DFT results

transition-state theory on r2SCAN+rVV10 gives one Hf adatom at the triangular-microfaceted B step of the Al(111) surface (remark: this method missed its lab check on barriers; the adatom is metastable, as it's lower once it enters or rearranges the surface) a rate per path of hopping on the terrace (25 °C) of 2.2e+08 s⁻¹, a rate per path of hopping on the terrace (100 °C) of 1.4e+09 s⁻¹, a rate per path of hopping on the terrace (250 °C) of 1.1e+10 s⁻¹ and a rate per path of hopping on the terrace (400 °C) of 3.4e+10 s⁻¹. transition-state theory on PBEsol with r2SCAN+rVV10's prefactor gives one Sb adatom at the triangular-microfaceted B step of the Zn(0001) surface (remark: the same calculation in r2SCAN+rVV10 missed its lab check on barriers; only a scale, as the barrier is under 3 kT) a rate per path of hopping on the terrace (25 °C) of 1.5e+11 s⁻¹, a rate per path of hopping on the terrace (100 °C) of 2.5e+11 s⁻¹, a rate per path of hopping on the terrace (250 °C) of 4.5e+11 s⁻¹ and a rate per path of hopping on the terrace (400 °C) of 6.2e+11 s⁻¹.